Calculated properties

crystal  functional  ER of the wire-grid polarizer (WGP) at 365 nm [dB]  transmittance of the wire-grid polariser at a wavelength of 365 nm [%]
Heusler SnTiCo2  Meep, on r2SCAN+rVV10  38.3  65